First-principles data

According to HSE06 hybrid DFT, Zn on the Ga site in ordered Ga₀.₁₂₅Al₀.₈₇₅N (No. 8) (ordered alloy) has a shortest Zn–N bond length, q = +1 of 1.91 Å, a Zn off-site displacement, q = +1 of 0.11 Å, a shortest Zn–N bond length, q = 0 of 1.97 Å, a Zn off-site displacement, q = 0 of 0.10 Å, a shortest Zn–N bond length, q = -1 of 2.02 Å and a Zn off-site displacement, q = -1 of 0.01 Å.